Compound; System; Method; Remark; Result
2×1-reconstructed clean Si(001) surface at −3.0% biaxial in-plane strain; "reaction Sn (second layer) + Si (top layer) → Sn (top layer) + Si (second layer) (direct exchange between the top two layers; the two bonded atoms swap places directly, with no adatom or vacancy to help), 2.22 nm² slab cell"; transition-state theory on r2SCAN+rVV10; not checked against measurements; "log10 of the rate constant of crossing the barrier in s⁻¹ (400 °C) 6.3; log10 of the rate constant of crossing the barrier in s⁻¹ (600 °C) 7.9; log10 of the rate constant of crossing the barrier in s⁻¹ (800 °C) 8.9; log10 of the rate constant of crossing the barrier in s⁻¹ (1000 °C) 9.5"
P42/nmc-phase Hf0.5Zr0.5O2 with 6.25% La and 3.12% Ti cation substitution, compensated by vacancies on 1.56% of the O sites; zero external stress, random alloy modelled by one Zr15Hf14La2TiO63 SQS; r2SCAN+rVV10; -; "effective coordination number of Ti 4.4; mean bond length of Ti 1.887 Å; effective coordination number of O 3.3; mean bond length of O 2.143 Å"
monoclinic (P21/c) ZrO2 with Gd on 6.25% of the cation sites, Si on 3.12% of the cation sites and compensating vacancies on 1.56% of the O sites; stress-free, one quasi-random Zr29Gd2SiO63 cell; r2SCAN+rVV10; -; "density 5.830 g/cm³; effective polar phonon frequency 340 cm-1"
reaction Mo((CH3)3CN)2(N(CH3)2)2* → Mo((CH3)3CN)2(CH3NCH2)(N(CH3)2)* + H* on Mo(110) precovered with 1.7 N(CH3)2 per nm²; simulation cell of 1.75 nm² in the surface plane; RPBE//rev-vdW-DF2; -; "energy of the transition state relative to the gas-phase reactant 1.35 eV; energy of the transition state less that on the clean surface, both relative to the gas 1.30 eV"
the gas-phase dissociative electron attachment e⁻ + GeF2 → GeF⁻ + F; -; ωB97M-V//ωB97X-D3(BJ); not checked against measurements; thermochemical threshold energy at 0 K 4.73 eV
gas-phase DEA reaction GeFBr + e⁻ → GeBr⁻ + F; -; B2GP-PLYP-D3(BJ)//ωB97X-D3(BJ); not checked against measurements; thermochemical threshold energy at 0 K 4.03 eV
the reaction cyclo[C(CH2CH3)CH2CH2CH2CH2]* → cyclo[C(CH2CH3)CH2CH2CH2CH]* + H* on Ni-terminated δ-Ni2Si(100) (axes b < a < c); -; harmonic transition-state theory on rev-vdW-DF2; this method missed its lab check on barriers; "log10 of the forward rate constant in s⁻¹ (200 °C) 13.0; log10 of the forward rate constant in s⁻¹ (300 °C) 13.1; log10 of the forward rate constant in s⁻¹ (400 °C) 13.1; log10 of the backward rate constant in s⁻¹ (300 °C, per site at unit coverages) 8.7"
H-terminated 4H-SiC(0001) (one H per surface Si atom); tetrakis(dimethylamido)hafnium adsorbed, lateral cell area: 0.98 nm²; transition-state theory on ωB97M-V//r2SCAN+rVV10; "not checked against measurements; on the hexagonally stacked one of this polytype's two terraces"; "log10 of the rate constant of molecular desorption in s⁻¹ (150 °C) 11.4; log10 of the rate constant of molecular desorption in s⁻¹ (250 °C) 12.9"
unsupported (010) nanosheet comprising 8 cationic layers of orthorhombic Pbcn-HfO2; clean slab, indexed to a 4.9 × 5.7 × 5.2 Å bulk cell; r2SCAN+rVV10; not checked against measurements; "surface stress along the cell's 4.90 Å edge (positive if tensile) 1.08 N/m; surface stress perpendicular to the cell's 4.90 Å edge (positive if tensile) 3.43 N/m; magnitude of the shear surface stress along the cell's 4.90 Å edge 4.55 N/m"
inward diffusion of C at the Rh(111) surface; 1.8 C atoms/nm², from its most stable site up to 2.15 Å deep to that 2.15 to 4.3 Å deep; RPBE + harmonic transition-state theory on rescaled rev-vdW-DF2 geometries and vibrations; -; "log10 of the rate constant in s⁻¹ (200 °C) -12.7; log10 of the rate constant in s⁻¹ (300 °C) -8.2; log10 of the rate constant in s⁻¹ (400 °C) -5.1"
polar Pca2₁ Hf0.5Zr0.5O2 containing Ga on 18.8% of cation sites together with compensating O-site vacancies on 4.69% of O sites; unstressed, one Hf13Zr13Ga6O61 special quasi-random structure, single-domain, long axis labelled 1, positive 3 along the polarization relative to the fluorite parent phase; LDA; not checked against measurements; "elastic constant C44 74 GPa; elastic constant C55 55 GPa; elastic constant C66 91 GPa"
orthorhombic Hf0.5Zr0.5O2(100)/amorphous Al2O3 stack; mean line of the regular Al atoms inside the amorphous Al2O3 in a stack; HSE06 ΔSCF; "one small model of the interface; the alloy is an ordered stand-in"; core-level Al 2p binding energy (from the valence band maximum of orthorhombic Hf0.5Zr0.5O2, calibrated to one measured line) 71.52 eV